First-principles data

With HSE06, we obtain for La vacancy in LaGeBO5 in P31 (remark: further charges may be stable) a (+1/−1) level relative to the valence band maximum of 1.42 eV, a (+1/−1) level's depth below the conduction band minimum of 4.67 eV, a (−1/−3) level relative to the valence band maximum of 1.93 eV and a (−1/−3) level's depth below the conduction band minimum of 4.16 eV.